Relaxed structures from a DFT study of interstitial As at the 30° Shockley partial in Si (Fd-3m)

They can include metastable forms and reference structures, such as a clean host or a free molecule. Learned potentials proposed many of the starting structures, and made any amorphous part.

The defect in the dipole's cell (AsSi576, charge +1), relaxed in r2SCAN:
577
Lattice="20.5541 -18.8822 0.9265 19.5229 18.8822 -0.7957 0 0 15.3992" pbc="T T T"
Si 11.99 9.042 -0.32
Si 27.565 9.817 -0.263
Si 16.494 5.896 -0.152
Si 25.374 6.67 -0.169
Si 25.358 9.018 -0.183
Si 14.228 9.825 -0.208
Si 14.261 12.197 -0.194
Si 16.543 3.538 -0.083
Si 23.212 3.531 -0.063
Si 23.163 5.883 -0.12
Si 18.72 6.672 -0.122
Si 18.705 9.028 -0.142
Si 20.929 9.808 -0.136
Si 20.943 12.165 -0.112
Si 23.162 12.95 -0.136
Si 16.507 12.962 -0.125
Si 16.572 15.321 -0.056
Si 23.203 15.306 -0.073
Si 21.005 2.741 -0.041
Si 18.818 16.113 -0.029
Si 12.378 -0.412 0.139
Si 18.897 -0.398 0.086
Si 14.547 0.392 0.069
Si 21.098 0.387 0.07
Si 12.42 -2.781 0.265
Si 25.735 -2.747 0.26
Si 28.069 -6.652 0.407
Si 10.288 -6.042 0.433
Si 10.285 -3.733 0.433
Si 30.308 -5.83 0.515
Si 30.262 -3.427 0.462
As 31.314 -0.473 0.496
Si 8.048 -6.732 0.553
Si 5.886 -2.773 0.666
Si 32.607 -2.726 0.764
Si 5.968 -0.392 0.843
Si 3.808 0.414 0.931
Si 39.595 -0.403 1.06
Si 33.478 -0.348 1.098
Si 37.413 0.41 1.096
Si 4.077 2.769 1.156
Si 6.342 3.535 1.238
Si 6.381 5.901 1.316
Si 33.108 3.535 1.417
Si 33.125 5.895 1.465
Si 8.629 6.657 1.517
Si 28.692 6.706 1.613
Si 28.685 9.045 1.632
Si 10.875 9.853 1.579
Si 9.193 -0.628 1.713
Si 10.951 2.697 1.679
Si 30.88 2.823 1.669
Si 13.133 5.888 1.679
Si 26.493 5.895 1.746
Si 15.355 9.043 1.73
Si 13.172 3.523 1.761
Si 26.525 3.543 1.806
Si 19.836 5.883 1.812
Si 15.363 6.678 1.756
Si 22.053 6.665 1.804
Si 22.035 9.018 1.786
Si 17.589 9.816 1.778
Si 24.251 9.799 1.75
Si 24.256 12.147 1.771
Si 17.611 12.175 1.803
Si 19.842 12.956 1.821
Si 17.67 2.747 1.865
Si 24.328 2.743 1.866
Si 19.886 3.529 1.873
Si 19.9 15.313 1.89
Si 22.126 16.109 1.875
Si 15.588 -0.401 2.043
Si 22.243 -0.403 1.989
Si 11.249 0.37 2.035
Si 17.789 0.393 2.008
Si 24.443 0.389 1.963
Si 17.991 -16.106 2.082
Si 20.214 -15.314 2.068
Si 20.248 -12.958 2.144
Si 20.161 -3.54 2.116
Si 15.718 -2.756 2.129
Si 22.376 -2.755 2.125
Si 28.553 -0.364 2.065
Si 15.814 -12.184 2.194
Si 22.476 -12.176 2.163
Si 15.813 -9.828 2.224
Si 22.483 -9.818 2.195
Si 18.029 -9.037 2.189
Si 24.714 -9.041 2.244
Si 18.004 -6.682 2.178
Si 24.691 -6.681 2.226
Si 13.567 -5.912 2.24
Si 20.22 -5.895 2.171
Si 13.523 -3.558 2.19
Si 26.861 -3.534 2.234
Si 11.385 -9.077 2.346
Si 26.919 -5.893 2.309
Si 9.174 -2.888 2.324
Si 29.066 -2.674 2.333
Si 29.2 -9.841 2.402
Si 11.374 -6.737 2.368
Si 31.442 -6.643 2.466
Si 6.944 -5.96 2.497
Si 6.967 -3.621 2.541
Si 30.57 0.625 2.458
Si 33.687 -5.863 2.629
Si 33.756 -3.473 2.743
Si 7.269 0.367 2.691
Si 36.037 -2.752 2.808
Si 2.746 -0.406 2.85
Si 0.562 0.405 2.901
Si 36.328 -0.402 3.025
Si 7.485 2.709 3.146
Si 34.168 0.446 3.189
Si 34.219 2.813 3.319
Si 32.024 6.687 3.413
Si 9.752 3.439 3.535
Si 9.754 5.832 3.475
Si 29.779 6.005 3.546
Si 11.99 9.042 3.53
Si 29.764 3.692 3.565
Si 11.988 6.659 3.576
Si 14.224 9.839 3.634
Si 27.58 9.802 3.584
Si 14.313 2.74 3.728
Si 27.608 2.772 3.748
Si 16.489 5.891 3.697
Si 23.173 5.882 3.728
Si 18.716 6.67 3.727
Si 25.383 6.674 3.679
Si 18.705 9.027 3.706
Si 25.364 9.023 3.665
Si 20.929 9.809 3.712
Si 14.247 12.218 3.653
Si 20.949 12.166 3.735
Si 16.499 12.964 3.727
Si 23.172 12.951 3.711
Si 21.011 2.742 3.809
Si 16.537 3.532 3.768
Si 23.218 3.529 3.789
Si 16.563 15.321 3.808
Si 23.225 15.308 3.771
Si 18.805 16.11 3.828
Si 18.937 -0.397 3.925
Si 14.434 0.388 3.949
Si 21.137 0.389 3.913
Si 21.293 -16.11 3.988
Si 16.911 -15.304 4.036
Si 23.533 -15.317 4.015
Si 19.043 -2.751 4.031
Si 12.226 -0.43 4.044
Si 25.403 -0.412 3.979
Si 27.535 0.415 3.973
Si 16.923 -12.952 4.106
Si 23.581 -12.958 4.092
Si 19.143 -12.17 4.079
Si 19.141 -9.816 4.111
Si 21.364 -9.035 4.117
Si 21.336 -6.68 4.106
Si 16.894 -5.898 4.104
Si 23.559 -5.903 4.137
Si 16.838 -3.544 4.053
Si 23.495 -3.549 4.077
Si 12.415 -2.778 4.121
Si 25.708 -2.752 4.127
Si 25.822 -12.183 4.159
Si 12.505 -9.857 4.236
Si 25.84 -9.817 4.183
Si 14.707 -9.042 4.159
Si 14.686 -6.691 4.152
Si 28.08 -9.036 4.301
Si 28.079 -6.657 4.256
Si 10.245 -5.923 4.289
Si 10.228 -3.562 4.295
Si 30.312 -3.44 4.297
Si 8.047 -6.733 4.404
Si 30.316 -5.83 4.352
Si 5.928 -2.793 4.507
Si 6.151 -0.431 4.629
Si 32.601 -2.726 4.654
Si 3.948 0.394 4.735
Si 30.875 0.592 4.84
Si 39.527 -0.407 4.94
Si 32.952 -0.404 5.018
Si 37.34 0.405 5.006
Si 4.096 2.758 4.995
Si 6.356 3.523 5.072
Si 6.389 5.892 5.157
Si 33.126 3.615 5.266
Si 33.135 5.951 5.326
Si 30.92 2.866 5.401
Si 8.633 6.652 5.362
Si 10.871 9.852 5.427
Si 10.925 2.683 5.543
Si 13.125 5.877 5.531
Si 28.689 6.709 5.512
Si 28.685 9.048 5.504
Si 13.157 3.507 5.615
Si 26.484 5.905 5.608
Si 15.355 6.674 5.602
Si 15.351 9.041 5.572
Si 22.035 9.016 5.633
Si 17.588 9.81 5.625
Si 24.251 9.796 5.6
Si 24.253 12.143 5.624
Si 17.614 12.169 5.647
Si 17.674 2.749 5.712
Si 24.317 2.746 5.73
Si 19.888 3.53 5.722
Si 26.513 3.558 5.669
Si 19.838 5.884 5.659
Si 22.055 6.665 5.651
Si 19.845 12.953 5.666
Si 19.909 15.31 5.731
Si 22.137 16.108 5.714
Si 15.623 -0.401 5.848
Si 28.91 -0.371 5.759
Si 17.814 0.395 5.83
Si 17.972 -16.11 5.949
Si 20.199 -15.313 5.927
Si 22.188 -0.405 5.888
Si 24.367 0.393 5.893
Si 20.241 -12.957 5.998
Si 15.825 -12.159 6.046
Si 22.47 -12.171 6.016
Si 22.483 -9.813 6.046
Si 18.033 -9.029 6.042
Si 18.003 -6.677 6.034
Si 20.218 -5.894 6.025
Si 13.529 -3.562 6.039
Si 20.155 -3.54 5.972
Si 15.724 -2.756 5.97
Si 22.367 -2.756 5.984
Si 11.097 0.349 5.983
Si 15.818 -9.811 6.077
Si 24.716 -9.034 6.096
Si 24.701 -6.673 6.075
Si 13.572 -5.916 6.082
Si 26.89 -3.519 6.078
Si 11.387 -9.083 6.168
Si 11.378 -6.744 6.167
Si 26.934 -5.883 6.153
Si 29.125 -2.7 6.158
Si 29.199 -9.847 6.251
Si 31.438 -6.646 6.316
Si 9.15 -2.88 6.3
Si 6.94 -5.965 6.35
Si 6.951 -3.628 6.418
Si 33.686 -5.888 6.507
Si 33.733 -3.522 6.588
Si 2.803 -0.405 6.642
Si 7.116 0.396 6.638
Si 36 -2.76 6.66
Si 0.612 0.401 6.704
Si 36.168 -0.397 6.899
Si 9.157 -0.627 6.954
Si 33.955 0.425 7.018
Si 7.459 2.727 7.015
Si 34.167 2.785 7.167
Si 9.748 5.836 7.329
Si 32.024 6.713 7.275
Si 9.738 3.447 7.39
Si 29.837 3.546 7.405
Si 29.824 5.905 7.396
Si 11.983 6.658 7.427
Si 11.99 9.039 7.378
Si 27.566 9.817 7.435
Si 16.493 5.899 7.544
Si 25.372 6.676 7.536
Si 25.358 9.022 7.519
Si 14.231 9.817 7.488
Si 14.261 12.183 7.503
Si 14.326 2.741 7.575
Si 27.644 2.77 7.578
Si 16.542 3.541 7.615
Si 23.208 3.535 7.645
Si 23.162 5.886 7.582
Si 18.72 6.671 7.575
Si 18.705 9.026 7.554
Si 20.93 9.806 7.561
Si 20.945 12.162 7.584
Si 23.165 12.947 7.561
Si 16.504 12.956 7.57
Si 16.571 15.314 7.638
Si 23.208 15.302 7.622
Si 27.807 0.425 7.692
Si 21.001 2.743 7.664
Si 18.815 16.108 7.667
Si 21.304 -16.113 7.829
Si 12.381 -0.412 7.838
Si 18.884 -0.398 7.796
Si 25.599 -0.397 7.764
Si 14.548 0.392 7.769
Si 21.08 0.39 7.788
Si 16.87 -15.315 7.891
Si 23.543 -15.32 7.854
Si 23.586 -12.961 7.934
Si 19.134 -12.173 7.931
Si 16.828 -3.54 7.907
Si 23.513 -3.537 7.923
Si 19.033 -2.751 7.885
Si 16.911 -12.959 7.958
Si 25.828 -12.19 8.003
Si 19.142 -9.817 7.962
Si 25.843 -9.821 8.03
Si 14.703 -9.038 8.013
Si 21.366 -9.032 7.968
Si 14.676 -6.688 8.007
Si 21.344 -6.676 7.955
Si 16.885 -5.894 7.957
Si 23.57 -5.894 7.985
Si 12.421 -2.781 7.963
Si 25.738 -2.747 7.967
Si 12.49 -9.824 8.094
Si 28.081 -9.037 8.149
Si 28.08 -6.657 8.106
Si 10.29 -6.045 8.132
Si 10.287 -3.735 8.132
Si 30.316 -5.832 8.206
Si 30.318 -3.442 8.155
Si 8.05 -6.733 8.252
Si 5.891 -2.775 8.362
Si 32.595 -2.711 8.509
Si 5.984 -0.394 8.53
Si 3.831 0.413 8.612
Si 39.576 -0.407 8.74
Si 37.382 0.4 8.781
Si 4.082 2.768 8.852
Si 6.345 3.535 8.936
Si 32.823 -0.373 8.956
Si 6.383 5.899 9.015
Si 33.115 3.606 9.133
Si 33.135 5.944 9.178
Si 8.63 6.654 9.216
Si 28.694 6.714 9.319
Si 28.685 9.051 9.335
Si 10.874 9.848 9.277
Si 9.196 -0.629 9.41
Si 10.951 2.697 9.379
Si 30.907 2.87 9.367
Si 13.133 5.888 9.379
Si 26.496 5.899 9.447
Si 15.355 9.039 9.429
Si 13.171 3.523 9.461
Si 26.535 3.548 9.507
Si 19.833 5.886 9.513
Si 15.363 6.676 9.456
Si 22.051 6.668 9.506
Si 22.034 9.02 9.486
Si 17.59 9.81 9.475
Si 24.251 9.802 9.452
Si 24.256 12.149 9.471
Si 17.615 12.167 9.495
Si 19.846 12.951 9.516
Si 24.337 2.747 9.566
Si 17.666 2.75 9.566
Si 19.883 3.532 9.575
Si 19.908 15.306 9.579
Si 22.133 16.106 9.568
Si 15.581 -0.4 9.746
Si 22.25 -0.4 9.693
Si 28.824 -0.37 9.681
Si 11.25 0.369 9.734
Si 17.779 0.396 9.714
Si 24.454 0.393 9.668
Si 17.978 -16.115 9.782
Si 20.203 -15.317 9.767
Si 20.245 -12.96 9.843
Si 20.163 -3.536 9.817
Si 15.716 -2.754 9.83
Si 22.379 -2.752 9.826
Si 15.822 -12.159 9.899
Si 22.474 -12.176 9.862
Si 15.819 -9.811 9.926
Si 22.484 -9.817 9.894
Si 18.034 -9.027 9.889
Si 24.717 -9.038 9.943
Si 18.008 -6.675 9.879
Si 24.7 -6.676 9.925
Si 13.566 -5.91 9.941
Si 20.223 -5.89 9.871
Si 13.521 -3.556 9.892
Si 26.889 -3.525 9.928
Si 26.932 -5.887 10.004
Si 9.176 -2.89 10.023
Si 29.113 -2.699 10.01
Si 30.899 0.61 9.977
Si 29.2 -9.846 10.101
Si 11.386 -9.074 10.051
Si 11.374 -6.736 10.071
Si 31.447 -6.652 10.162
Si 6.946 -5.961 10.196
Si 6.968 -3.622 10.24
Si 33.699 -5.903 10.344
Si 33.756 -3.541 10.404
Si 7.271 0.366 10.39
Si 36.028 -2.775 10.495
Si 2.779 -0.409 10.522
Si 0.608 0.404 10.552
Si 36.322 -0.422 10.695
Si 34.154 0.382 10.784
Si 7.486 2.708 10.845
Si 34.212 2.76 10.999
Si 32.029 6.702 11.128
Si 9.752 3.438 11.235
Si 9.754 5.831 11.175
Si 11.99 9.041 11.232
Si 29.791 3.709 11.26
Si 29.786 6.017 11.252
Si 11.987 6.659 11.277
Si 14.229 9.823 11.343
Si 27.58 9.805 11.288
Si 14.311 2.741 11.429
Si 27.646 2.773 11.431
Si 16.488 5.892 11.399
Si 23.173 5.885 11.427
Si 18.714 6.671 11.429
Si 25.384 6.677 11.378
Si 18.704 9.029 11.407
Si 25.364 9.025 11.366
Si 20.929 9.81 11.413
Si 14.258 12.194 11.357
Si 20.949 12.167 11.435
Si 16.507 12.95 11.422
Si 23.171 12.952 11.411
Si 21.013 2.744 11.507
Si 16.534 3.533 11.47
Si 23.22 3.532 11.486
Si 16.578 15.304 11.484
Si 23.225 15.31 11.471
Si 18.819 16.106 11.514
Si 18.936 -0.395 11.624
Si 25.512 -0.396 11.635
Si 21.137 0.391 11.609
Si 27.686 0.409 11.575
Si 21.301 -16.111 11.678
Si 16.895 -15.314 11.731
Si 23.537 -15.315 11.71
Si 19.043 -2.749 11.731
Si 12.221 -0.43 11.747
Si 14.429 0.389 11.652
Si 16.922 -12.958 11.803
Si 23.584 -12.957 11.788
Si 19.141 -12.171 11.777
Si 19.143 -9.815 11.81
Si 21.367 -9.032 11.816
Si 21.342 -6.676 11.804
Si 16.896 -5.895 11.805
Si 23.566 -5.896 11.833
Si 16.838 -3.542 11.754
Si 23.509 -3.541 11.771
Si 12.413 -2.777 11.822
Si 25.727 -2.743 11.813
Si 25.825 -12.182 11.857
Si 12.509 -9.846 11.947
Si 25.843 -9.815 11.881
Si 14.71 -9.034 11.862
Si 14.688 -6.685 11.854
Si 28.083 -9.034 11.999
Si 28.086 -6.655 11.954
Si 10.244 -5.922 11.991
Si 30.324 -5.833 12.049
Si 10.226 -3.56 11.997
Si 30.332 -3.446 11.991
Si 8.046 -6.731 12.106
Si 5.928 -2.792 12.207
Si 32.628 -2.74 12.315
Si 6.15 -0.43 12.329
Si 3.946 0.394 12.431
Si 30.953 0.599 12.444
Si 39.619 -0.415 12.585
Si 37.47 0.408 12.593
Si 33.024 -0.419 12.676
Si 4.097 2.759 12.692
Si 6.357 3.524 12.77
Si 6.391 5.894 12.856
Si 33.142 3.587 12.955
Si 33.147 5.931 13.028
Si 30.935 2.852 13.089
Si 8.634 6.655 13.062
Si 10.873 9.859 13.129
Si 10.923 2.684 13.244
Si 13.124 5.877 13.233
Si 28.691 6.71 13.213
Si 28.686 9.049 13.208
Si 13.155 3.508 13.317
Si 26.525 3.551 13.35
Si 26.489 5.901 13.301
Si 15.356 6.671 13.308
Si 15.353 9.036 13.28
Si 22.034 9.018 13.334
Si 17.589 9.811 13.329
Si 24.25 9.797 13.3
Si 24.251 12.145 13.325
Si 17.616 12.17 13.349
Si 28.981 -0.349 13.43
Si 17.674 2.749 13.411
Si 24.328 2.746 13.42
Si 19.889 3.531 13.42
Si 19.837 5.885 13.359
Si 22.054 6.666 13.35
Si 19.847 12.955 13.368
Si 19.908 15.312 13.43
Si 22.136 16.111 13.415
Si 15.622 -0.401 13.548
Si 17.814 0.395 13.529
Si 24.411 0.393 13.544
Si 17.993 -16.111 13.628
Si 20.211 -15.308 13.618
Si 22.22 -0.403 13.563
Si 20.248 -12.954 13.693
Si 15.829 -12.161 13.743
Si 22.475 -12.168 13.714
Si 22.486 -9.81 13.744
Si 18.035 -9.029 13.74
Si 18.006 -6.676 13.732
Si 20.221 -5.892 13.723
Si 13.529 -3.561 13.74
Si 20.16 -3.538 13.668
Si 15.723 -2.756 13.671
Si 22.374 -2.755 13.676
Si 11.09 0.35 13.685
Si 15.82 -9.812 13.776
Si 24.719 -9.031 13.794
Si 24.704 -6.669 13.773
Si 13.572 -5.914 13.784
Si 26.937 -5.877 13.847
Si 26.895 -3.512 13.769
Si 29.128 -2.687 13.835
Si 11.386 -9.079 13.874
Si 11.377 -6.741 13.871
Si 29.202 -9.843 13.95
Si 31.441 -6.635 14.02
Si 9.147 -2.877 14.002
Si 6.938 -5.963 14.052
Si 6.948 -3.625 14.12
Si 33.696 -5.885 14.205
Si 33.76 -3.51 14.241
Si 36.045 -2.762 14.338
Si 2.805 -0.402 14.346
Si 7.103 0.396 14.345
Si 0.617 0.403 14.401
Si 36.444 -0.423 14.49
Si 34.31 0.394 14.493
Si 9.148 -0.625 14.659
Si 7.455 2.728 14.716
Si 34.213 2.75 14.849
Si 9.747 5.837 15.029
Si 32.026 6.698 14.969
Si 9.736 3.448 15.091
Si 29.835 3.524 15.093
Si 29.825 5.889 15.093
Si 11.983 6.66 15.127
Si 14.326 2.74 15.274
Si 27.634 2.77 15.272
Si 25.587 -0.398 15.444
Si 27.786 0.426 15.357
Si 21.308 -16.111 15.525
Si 16.896 -15.317 15.58
Si 23.546 -15.319 15.552
Si 23.588 -12.96 15.633
Si 19.142 -12.173 15.629
Si 16.83 -3.541 15.605
Si 23.511 -3.537 15.619
Si 19.036 -2.752 15.582
Si 16.921 -12.961 15.652
Si 25.829 -12.189 15.702
Si 19.144 -9.817 15.66
Si 25.842 -9.819 15.729
Si 14.703 -9.043 15.712
Si 21.367 -9.032 15.667
Si 14.677 -6.692 15.707
Si 21.344 -6.676 15.653
Si 16.885 -5.896 15.656
Si 23.569 -5.894 15.682
Si 12.492 -9.835 15.794
Si 28.081 -9.034 15.848
